First-principles data

Formula	Symmetry	Case	Theory	Remark	Result
Br<sub>3</sub>CsIn	Fm-3m	(110) facet, 12.1 Å thin film	r²SCAN	-	conduction band minimum below the vacuum level 4.53 eV
6R-TaS2	R3m	I substituting for S (site 1 of 4), 2.78% I	r²SCAN+rVV10	-	a-axis lattice constant 3.356 Å; cell length c 36.44 Å; ⟨d<sub>NN</sub>⟩ (dopant site, 3-fold coordination) 2.898 Å; change in average atomic volume 1.998 %
Ba5InAl5	P-6m2	Ga substituting for Al (4-fold site), 1 in 15	GGA-PBEsol	-	substitution energy E<sub>sub</sub> -0.31 eV
MgNa<sub>4</sub>Se<sub>6</sub>Si<sub>2</sub>	C2	Sb<sub>Si</sub>, site fraction 1/4	rVV10	doubtful: it includes the strain energy of another functional's geometry	substitution energy E<sub>sub</sub> 1.89 eV
B1 strontium monosulfide	-	(110) facet, 10.6 Å thin film	MS2	-	conduction band minimum below the vacuum level 1.76 eV
Co<sub>4</sub>Fe	R-3m	(0001) facet, 4.0 Å thin film	optB88-vdW	-	N(E) within ~0.2 eV of E<sub>F</sub> 1.397 states/eV per atom; degree of spin polarisation around E<sub>F</sub> -77.72 %; maximum local spin moment 2.726 μB
GaSbSe<sub>2</sub>Te	-	Br<sub>Se</sub> (2-fold site) in a sheet, site fraction 1/8	DFT-LDA	doubtful: it includes the strain energy of another functional's geometry	substitution energy E<sub>sub</sub> -0.58 eV
InNSc<sub>2</sub>V	P4/mmm	Va<sub>In</sub><sup>0</sup>, 30-atom host supercell	HSE	-	N(E) within ~0.4 eV of E<sub>F</sub> 0.342 states/eV per atom; degree of spin polarisation around E<sub>F</sub> 10.42 %; M<sub>tot</sub> per cell 15.37 μB; maximum local spin moment 2.071 μB